Simulation summary

When Au2AsPO8 (C2) is calculated with MACE-MPA-0 (machine-learned potential) (remark: doubtful: it relaxed to a cell whose proportions differ from the given one's by over 8%), the lowest zone-centre optic mode frequency (negative when imaginary) is 85.52 cm⁻¹. We ran GGA-PBEsol on Hg2SSe (R3m) (on the lattice of Cd2SSe) and found that its lowest zone-centre optic mode frequency (negative when imaginary) is 18.20 cm⁻¹. When LiInO2 (R-3m) (+1.5% uniaxial strain parallel to [0001]) is calculated with GGA-PBEsol, the lowest zone-centre optic mode frequency (negative when imaginary) is 96.55 cm⁻¹. When SiGe (P-3m1) (-4.5% [0001] uniaxial strain, lateral dimensions fixed) is calculated with GFN1-xTB (tight binding), the lowest zone-centre optic mode frequency (negative when imaginary) is 38.50 cm⁻¹. We ran PET-MAD-S 1.6 (machine-learned potential) on La2AlAs3 (P-6m2) and found that its lowest zone-centre optic mode frequency (negative when imaginary) is -37.03 cm⁻¹. When Ga2CS (R3m) (+2% [0001] uniaxial strain, lateral dimensions fixed) is calculated with GGA-PBEsol, the lowest zone-centre optic mode frequency (negative when imaginary) is 99.44 cm⁻¹. When cubic CoGe is calculated with GGA-PBEsol, the lowest zone-centre optic mode frequency (negative when imaginary) is 143.0 cm⁻¹. We ran PET-OMat-S (machine-learned potential) on Re6SiGeC2 (P4/mmm) and found that its lowest zone-centre optic mode frequency (negative when imaginary) is -141.6 cm⁻¹. When NbOTe (Cmmm) is calculated with PET-OMat-S (machine-learned potential), the lowest zone-centre optic mode frequency (negative when imaginary) is 77.69 cm⁻¹. We ran PBE+D3 on CdSiN2 (R3m) (pressurized to 8 GPa) and found that its lowest zone-centre optic mode frequency (negative when imaginary) is 101.8 cm⁻¹. We ran GGA-PBE on wurtzite MgTe (P63mc) and found that its lowest zone-centre optic mode frequency (negative when imaginary) is 39.38 cm⁻¹. We ran MACE-MPA-0 (machine-learned potential) on TaNb7N8 (Fmm2) and found that its lowest zone-centre optic mode frequency (negative when imaginary) is 155.5 cm⁻¹. When Cu2CdWO4 (I4mm) is calculated with SevenNet-0 (machine-learned potential), the lowest zone-centre optic mode frequency (negative when imaginary) is -206.4 cm⁻¹. When Ge2Si (Imm2) is calculated with GFN1-xTB (tight binding), the lowest zone-centre optic mode frequency (negative when imaginary) is 71.25 cm⁻¹. When TiSi5C6 (P3m1) is calculated with GGA-PBE, the lowest zone-centre optic mode frequency (negative when imaginary) is 89.90 cm⁻¹. We ran GGA-PBEsol on Cu3Au-type ScIr3 (constrained to the ScPt3 lattice) and found that its lowest zone-centre optic mode frequency (negative when imaginary) is 112.1 cm⁻¹. We ran GGA-PBEsol on In3AlGa2P6 (P31m) ((0001)-plane biaxial strain: +1%) and found that its lowest zone-centre optic mode frequency (negative when imaginary) is 63.33 cm⁻¹. We ran GGA-PBE on Ru2GeSi (Fm-3m) and found that its lowest zone-centre optic mode frequency (negative when imaginary) is 176.0 cm⁻¹. When WN (P63mc) is calculated with GGA-PBE, the lowest zone-centre optic mode frequency (negative when imaginary) is 84.91 cm⁻¹. We ran GFN1-xTB (tight binding) on Al2PAs (P-4m2) and found that its lowest zone-centre optic mode frequency (negative when imaginary) is 58.15 cm⁻¹. We ran MACE-MPA-0+D3(BJ) (machine-learned potential) on Ti2N2ClBr (Pmm2) (+1.5% biaxial strain in the (001) plane) and found that its lowest zone-centre optic mode frequency (negative when imaginary) is 83.85 cm⁻¹. When tetragonal MoGe2 ((001)-plane biaxial strain: -1%) is calculated with GGA-PBE, the lowest zone-centre optic mode frequency (negative when imaginary) is 180.5 cm⁻¹. We ran PBE+D3(BJ) on 1T-SnSe2 (P-3m1) ((0001)-plane biaxial strain: +1%) and found that its lowest zone-centre optic mode frequency (negative when imaginary) is 125.8 cm⁻¹. When Mg4ZnO5 (Immm) is calculated with DFT-LDA, the lowest zone-centre optic mode frequency (negative when imaginary) is 146.4 cm⁻¹. We ran GFN1-xTB (tight binding) on W2MoSnS8 (P-6m2) (remark: doubtful: it relaxed to a cell whose proportions differ from the given one's by over 8%) and found that its lowest zone-centre optic mode frequency (negative when imaginary) is 11.60 cm⁻¹. When a 2D slab of NbSe2 (-0.5% in-plane biaxial strain) is calculated with GGA-PBEsol, the lowest zone-centre optic mode frequency (negative when imaginary) is 130.6 cm⁻¹. When AuCu6 (R-3m) is calculated with GFN1-xTB (tight binding), the lowest zone-centre optic mode frequency (negative when imaginary) is 25.40 cm⁻¹. When hexagonal delafossite CuScO2 is calculated with MACE-MPA-0 (machine-learned potential), the lowest zone-centre optic mode frequency (negative when imaginary) is 40.40 cm⁻¹. We ran MACE-MPA-0 (machine-learned potential) on MnFePt2Ni4 (C2/m) and found that its lowest zone-centre optic mode frequency (negative when imaginary) is 76.90 cm⁻¹. When CuPt-ordered InGaSb2 (pressurized to 4 GPa) is calculated with GGA-PBE, the lowest zone-centre optic mode frequency (negative when imaginary) is 30.27 cm⁻¹. When AlIn (P4/mmm) (+3% uniaxial strain along [001]) is calculated with GGA-PBE, the lowest zone-centre optic mode frequency (negative when imaginary) is 89.60 cm⁻¹. When a sheet of Sb2SeTe2 (+1.5% biaxial strain in its plane) is calculated with PET-OMat-S (machine-learned potential), the lowest zone-centre optic mode frequency (negative when imaginary) is 46.36 cm⁻¹.